DFT results

Calculations on a pair made of a Cl-for-O substitution and a Ca-for-Zr substitution in m-ZrO₂ (charge 0, spin 1/2, on the O site with 3 Zr at a mean 2.09 Å, about C1 symmetry, nucleus: Zr with 7 O at 2.05 to 2.25 Å, 4.5 Å from the atom with the most spin) with r2SCAN on HSE06 geometries (remark: this charge is never the stable one; the isotropic part is numerically unsure by about 3 MHz; the isotropic part lacks core polarization; in a test radical the isotropic part was over 25% off the all-electron value) yield an isotropic component of the ⁹¹Zr hyperfine tensor of -6.63 MHz.